At the r2SCAN level, trigonal ScZnAgF6 (P-31c, no. 163) shows a F 2p orbital occupancy per atom of 5.7 and an occupied F 2p band center relative to the valence band maximum of -4.20 eV.
At the r2SCAN level, C24H24N2O2 (P-1) shows a r2SCAN gap without SOC of 0.93 eV.